First-principles data

amorphous HfO2 with 6.7 OH per nm², reaction O-H* + HfCpCl3 → O-HfCl3* + CpH (HfCpCl3 = trichloro(cyclopentadienyl)hafnium) at a full inhibitor layer of (dimethylamino)trimethylsilane (bound by SiMe3(NMe2) + H* → SiC3H9* + C2H7N; 2.5 per nm²), 1.19 nm² cell, gas at 10 Pa / transition-state theory on r2SCAN+rVV10 (remark: not checked against measurements; one patch of a glass that a learned potential made; with estimated vibrations) / log₁₀ of the Arrhenius prefactor for the surface reaction starting from the adsorbed state, in s⁻¹, at 250 °C: 10.7 / log10 k_fwd (k_fwd in s⁻¹, adsorbed reactant) at 250 °C: -3.9